Simulation summary

* the gas-phase reaction Rh(acac)(C4H6) → Rh(acac) + butadiene, C4H6: butadiene, acac: acetylacetonato: CCSD(T)//PBE0-D3(BJ) (remark: not checked against measurements; a ground state's spin is unsure) bond dissociation enthalpy at 298 K 327.4 kJ/mol
* the gas-phase reaction Ti(NH2)2(NMe2)2 → Ti(NH2)2(NMe2) + NMe2: ωB97M(2)//PBE0-D3(BJ) (remark: not checked against measurements) bond dissociation enthalpy at 298 K 327.6 kJ/mol
* gas-phase reaction SbCl2(OH) → SbCl2 + OH: CCSD(T)//PBE0-D3(BJ) (remark: not checked against measurements) bond dissociation enthalpy at 298 K 352.9 kJ/mol
* gas-phase reaction PCl2(NHMe) → PCl2 + NHMe: PBE0-D3(BJ) (remark: not checked against measurements) bond dissociation enthalpy at 298 K 311.5 kJ/mol, reaction entropy at 298 K and 1 bar 173 J/(mol K)
* gas-phase reaction RuI2 → RuI + I: ωB97M(2)//PBE0-D3(BJ) (remark: not checked against measurements; spin-orbit coupling is treated only roughly) bond dissociation enthalpy at 298 K 266.2 kJ/mol
* the gas-phase reaction MgCl(NCO) → MgCl + NCO: PBE0-D3(BJ) (remark: not checked against measurements) bond dissociation enthalpy at 298 K 442.4 kJ/mol, reaction entropy at 298 K and 1 bar 154 J/(mol K)
* the gas-phase reaction TeI2 → TeI + I: ωB97M(2)//PBE0-D3(BJ) (remark: spin-orbit coupling is treated only roughly) bond dissociation enthalpy at 298 K 149.2 kJ/mol
* gas-phase reaction GaH3(NH3) → GaH3 + NH3: r2SCAN-D4//PBE0-D3(BJ) (remark: this method missed its lab check) bond dissociation enthalpy at 298 K 89.9 kJ/mol
* gas-phase reaction SiCl(NH2)3 → Si(NH2)3 + Cl: ωB97M-V//PBE0-D3(BJ) bond dissociation enthalpy at 298 K 507.7 kJ/mol, Gibbs energy of reaction at 298 K and 1 bar 465 kJ/mol, Gibbs energy of reaction at 500 K and 1 bar 436 kJ/mol, Gibbs energy of reaction at 700 K and 1 bar 408 kJ/mol
* gas-phase reaction BiCl3 → BiCl2 + Cl: ωB97M-V//PBE0-D3(BJ) (remark: not checked against measurements) bond dissociation enthalpy at 298 K 295.3 kJ/mol, Gibbs energy of reaction at 298 K and 1 bar 255 kJ/mol, Gibbs energy of reaction at 500 K and 1 bar 227 kJ/mol, Gibbs energy of reaction at 700 K and 1 bar 199 kJ/mol
* gas-phase reaction IrBr2 → IrBr + Br: PBE0-D3(BJ) (remark: not checked against measurements; spin-orbit coupling is treated only roughly) bond dissociation enthalpy at 298 K 345.3 kJ/mol, reaction entropy at 298 K and 1 bar 132 J/(mol K)
* the gas-phase reaction B(nBu)Cl2 → BCl2 + nBu: ωB97M(2)//PBE0-D3(BJ) (remark: not checked against measurements) bond dissociation enthalpy at 298 K 438.5 kJ/mol